Computed values

monoclinic HfO2 in P21/c, interstitial Ni, charge -1, spin 1/2, about C1 symmetry, nucleus: Hf with 7 O at 2.10 to 2.29 Å and 1 Ni at 2.61 Å, 2.61 Å from the atom with the most spin / PBEsol on HSE06 geometries (remark: hardly checked against measurements for such a metal; this charge is never the stable one; the orbital term is left out, and may be large; the isotropic part lacks core polarization) / A_iso(¹⁷⁷Hf): -0.22 MHz / ¹⁷⁷Hf dipolar HFC A_dip (A∥ = A_iso + 2A_dip): -0.06 MHz